compound	symmetry	system	functional	remark	result
a-SiO₂ with 4.1 surface OH sites per nm²	-	band of the antisymmetric C-H stretch of CH3 bonded to Si (4 modes per cell) at the reacting site before the step O-H* + O-SiMe2(NMe2)* → (O)2SiMe2* + HNMe2 (earlier: SiMe2(NMe2)2 binds at O-H and loses NMe2 as HNMe2), supercell cross-section 1.5 nm²	PBEsol	such values missed their lab check in r2SCAN+rVV10; one small patch, and a learned potential made the glass	harmonic wavenumber (intensity-weighted mean) 3042 cm-1
a free-standing (001) film of 7 cation layers cut from polar orthorhombic (Pca21) HfO2	-	polar axis c, bare, faces named by its polarization as cut	one-shot HSE06 on r2SCAN+rVV10 orbitals and geometries	not checked against measurements	energy of the crystal that it was cut from relative to the bulk monoclinic (P21/c) phase 71.9 meV per cation
As1 Ga1	F-43m	ordered substitutional alloy with Mg occupying 1/8 of the Ga sites, electrically neutral F-43m cell of Ga₇MgAs₈, tensile test along [111], fully relaxed apart from the imposed strain	RPBE	-	true tensile stress (at 1% tensile strain) 0.80 GPa; true tensile stress (at 2.5% tensile strain) 1.99 GPa; true tensile stress (at 5% tensile strain) 3.93 GPa; true tensile stress (at 7.5% tensile strain) 5.74 GPa; true tensile stress (at 10% tensile strain) 7.24 GPa; true tensile stress (at 12.5% tensile strain) 8.25 GPa
isolated neutral Al–Si diatomic system	-	lowest electronic state found, head-on collision, vs. center-of-mass energy	scalar-relativistic ωB97M-V	not checked against measurements	distance of closest approach (at 1000 eV) 0.3787 Å; distance of closest approach (at 3000 eV) 0.2321 Å
amorphous indium gallium zinc oxide with an atomic ratio of In:Ga:Zn = 3:1:1	-	Zn atom (bonded to 4 O at 1.92 to 2.01 Å), quenched structure 3, no defects	r2SCAN	such values missed their lab check; a learned potential made the glass; the sign means little, as η is near 1	quadrupole coupling C_Q of ⁶⁷Zn -14.3 MHz; field-gradient asymmetry η 0.95
Ru(0001), with a full layer of H in fcc hollows	-	N atom (bonded to 2 H and N, and to Ru of the surface) of intact adsorbed N2H4, coverage 0.99 per nm²	r2SCAN on r2SCAN+rVV10 geometries	-	Bader charge of N (ground state) -0.80 e; Bader charge of N (with the core hole, counting its charge) -0.98 e; adsorbate's gain of Bader electrons with the core hole (which overstates the charge transfer) 0.43
monoclinic Ga₂O₃	-	N–Cl complex (N_O–Cl_O), charge 0, on the O site with 3 Ga at 1.84 to 1.94 Å and the O site with 4 Ga at 1.87 to 2.07 Å, atom: N with 4 Ga at 1.87 to 1.96 Å, part of the defect	PBEsol ΔSCF on r2SCAN geometries	such values missed their lab check	core-level N 1s binding-energy shift (relative to N on O's site at charge -1) 0.66 eV
GaMe3 adsorbed on Si(100)-(2×1), with one F on each dimer atom	-	0.85 intact molecules per nm²	HSE06-D3//r2SCAN+rVV10	not checked against measurements; at best metastable, as a reacted form is lower in r2SCAN+rVV10	adsorption energy (negative if bound) -0.45 eV
the reaction H2O* + O* → 2 OH* on Mo(110)	-	-	harmonic transition-state theory on RPBE//rev-vdW-DF2	a lower minimum lies just before the saddle	log10 of the forward rate constant in s⁻¹ (200 °C, per site at unit coverages) 7.9; log10 of the forward rate constant in s⁻¹ (300 °C, per site at unit coverages) 8.5; log10 of the forward rate constant in s⁻¹ (400 °C, per site at unit coverages) 9.0
Cr(CO)6 adsorbed on bare TiN(100)	-	coverage 0.86 per nm², intact	r2SCAN+rVV10	this method missed its lab check	adsorption energy (negative if bound) -1.76 eV
reaction Ta(N(CH3)2)2(NH2)* → Ta(HN(CH3)2)(N(CH3)2)(NH)* on N-terminated ε-TaN(10-11)	-	-	rev-vdW-DF2	this method missed its lab check	activation barrier from the adsorbed reactant 1.04 eV
gas-phase dissociation Se(OMe)2⁺ → Se(OMe) + OCH3⁺ (rearranged)	-	-	ωB97M-V//ωB97X-D3(BJ)	not checked against measurements	dissociation energy at 0 K 1.31 eV
a-Al₂O₃ slab with 7.2 surface OH per nm²	-	reaction O-H* + MoOCl4 → O-MoOCl3* + HCl at a full inhibitor layer of aniline (bound by aniline + OH* → C6H6N* + H2O; 4.5 per nm²), 1.11 nm² surface unit cell, gas-phase pressure of 10 Pa	transition-state theory on r2SCAN+rVV10	not checked against measurements; from a constrained structure, not a true saddle; one patch of a glass that a learned potential made; the adsorbed precursor is ionized, so this holds only at about one per cell; the slab has a lower form; with estimated vibrations	log10 of the net rate per site in s⁻¹, ignoring competing reactions (250 °C) -24.3; log10 of the net rate per site in s⁻¹, ignoring competing reactions (400 °C) -19.0; log10 of the net rate per site in s⁻¹, ignoring competing reactions (550 °C) -15.6
gas-phase reaction e + Co(CO)₂(NO)(NH₃) → CO⁺ + Co(CO)(NO)(NH₃) + 2e	-	-	B2GP-PLYP-D3(BJ)//ωB97X-D3(BJ)	not checked against measurements	thermochemical threshold energy at 0 K 15.69 eV
the gas-phase dissociation AlCl3(CO)⁻ → AlCl3⁻ + CO	-	-	ωB97M-V//ωB97X-D3(BJ)	not checked against measurements	dissociation energy at 0 K 0.79 eV
a-InGaZnO₄ (cooling rate 270 K/ps)	-	O atom (bonded to 2 In and 1 Zn; 2.86 Å from the defect) at an O vacancy holding one H (charge -1; as H on metal; the missing O was bonded to 1 In, 1 Ga and 2 Zn; nearest metals Ga at 1.9 Å, Zn at 2.4 Å, Zn at 2.5 Å, In at 2.9 Å and Ga at 3.4 Å)	LAK on r2SCAN geometries	such values missed their lab check; a learned potential made the glass; it may ionize in a larger cell; metals trap two of the electrons, and in HSE06 such forms are almost never as stable as charge +1	quadrupole coupling C_Q of ¹⁷O 3.90 MHz